Calculated properties

## trigonal BaPdCr2O8 [P-3], inner-shell 1s electrons of O atoms
DFT-HSE06 results
binding energy below the valence band edge: 527.70 eV

## cubic nickel oxide, inner-shell 1s electrons of O atoms, reference: IrO2, in space group 136
DFT-r2SCAN results
binding energy below the valence band edge: 529.21 eV
core-level shift (CLS): -0.79 eV
initial-state core-level shift: -1.82 eV
screening contribution to ΔEB: 1.02 eV

## H-type lanthanum disilicate, inner-shell 1s electrons of O atoms
DFT-HSE06 results
binding energy below the valence band edge: 527.01 eV

## monoclinic Ga3AlN4 [Cm], inner-shell 1s electrons of N atoms
DFT-HSE06 results
binding energy below the valence band edge: 394.48 eV